DFT results

spinel magnesium thioaluminate / r2SCAN / bulk modulus: 87 GPa
rubidium cyanate (RbOCN) in Ima2, No. 46 / r2SCAN / bulk modulus: 22 GPa
Rb4OI in P4/nmm, No. 129 / r2SCAN+rVV10 / bulk modulus: 9 GPa
ScGa(PO4)2 in Pmc2_1, No. 26 / r2SCAN+U / bulk modulus: 54 GPa
Sr2IrAl in Amm2, No. 38 / r2SCAN / bulk modulus: 37 GPa
Mg2MnPd5 in Pbam, No. 55 / r2SCAN / bulk modulus: 131 GPa
CuHgInTe3 in C222 / r2SCAN+rVV10 / bulk modulus: 49 GPa
Pd3Se in Cmcm, No. 63 / r2SCAN+rVV10 / bulk modulus: 124 GPa
Ni18MnO20 in I4/mmm, No. 139 / r2SCAN+U / bulk modulus: 201 GPa
K2MnSe2 in Ibam / r2SCAN / bulk modulus: 24 GPa
Na2Ni3O5 in P-1, No. 2 / r2SCAN+U+rVV10 / bulk modulus: 135 GPa
Ga3AlAs4 in I-42m, No. 121 / r2SCAN / bulk modulus: 73 GPa
Ca3HgN in Pm-3m, No. 221 / r2SCAN / bulk modulus: 55 GPa
ThZrRe4 in P-3m1, No. 164, spin polarization neglected / r2SCAN / bulk modulus: 231 GPa
MgPtIn in F-43m, No. 216 / r2SCAN / bulk modulus: 93 GPa
Ni16Sn15SiO48 in R3, No. 146 / r2SCAN+U / bulk modulus: 184 GPa